Simulation summary

When Nb₇RuLi₂₄O₃₂ (R3m) is calculated with PBE0, the density is 4.04 g/cm³ and the energy above competing phases is 2 meV/atom.

We ran r²SCAN on Cu2ZnSnTeSe3 (Cm) and found that its density is 5.74 g/cm³, its energy above competing phases is 28 meV/atom and its cohesive energy is 3.21 eV/atom.

When Sc₃AsS (Pnma) is calculated with r²SCAN, the density is 4.20 g/cm³, the energy above competing phases is 11 meV/atom, the cohesive energy is 5.07 eV/atom and the states at Fermi level is 0.71 per eV per atom.

When TaInO₃ (C2/m) is calculated with r²SCAN, the density is 6.72 g/cm³, the energy above competing phases is 79 meV/atom and the cohesive energy is 6.19 eV/atom.

We ran r²SCAN on TlPdDy (P6̄2m) and found that its density is 11.95 g/cm³, its energy above competing phases is -17 meV/atom and its states at Fermi level is 0.75 per eV per atom.

We ran r²SCAN on Sr3MoO6 (R-3) and found that its density is 4.74 g/cm³, its energy above competing phases is 27 meV/atom and its cohesive energy is 5.64 eV/atom.

We ran r2SCAN+U on In3CrF6 (R-3) and found that its density is 5.15 g/cm³ and its energy above competing phases is 20 meV/atom.

When TiNi (Cmmm) (no spin) is calculated with r²SCAN, the density is 6.64 g/cm³, the cohesive energy is 5.02 eV/atom and the states at Fermi level is 1.07 per eV per atom. As measured, TiNi (β, Pm-3m) has a density of 6.5 g/cm³.

We ran r²SCAN on SiTe (Cmc2₁) and found that its density is 4.30 g/cm³, its energy above competing phases is 75 meV/atom and its cohesive energy is 3.50 eV/atom.

When SnNiO₃ (R3̄) is calculated with r2SCAN+U, the density is 6.71 g/cm³ and the energy above competing phases is 52 meV/atom.

When Bi₂Sc₃Te (P6̄2m) is calculated with r2SCAN+rVV10, the density is 7.06 g/cm³, the energy above competing phases is -6 meV/atom, the cohesive energy is 4.42 eV/atom and the states at Fermi level is 0.43 per eV per atom.

We ran r²SCAN on PbTi₈ (I4/mmm) and found that its density is 6.05 g/cm³, its energy above competing phases is 32 meV/atom, its cohesive energy is 4.51 eV/atom and its states at Fermi level is 1.05 per eV per atom.

We ran r²SCAN on In₃AgP₂Te₂ (Cm) and found that its density is 5.39 g/cm³, its energy above competing phases is 49 meV/atom and its cohesive energy is 3.00 eV/atom.

When BiAgO₂ (P2₁/m) is calculated with optB86b-vdW, the density is 8.11 g/cm³ and the energy above competing phases is 18 meV/atom.

We ran r2SCAN+rVV10 on HoKTe₂ (R3̄m) and found that its density is 5.49 g/cm³ and its energy above competing phases is -158 meV/atom.

We ran r²SCAN on Al₃₅CoAs₃₆ (P3̄m1) and found that its density is 4.75 g/cm³, its energy above competing phases is 321 meV/atom, its cohesive energy is 3.54 eV/atom and its states at Fermi level is 0.13 per eV per atom.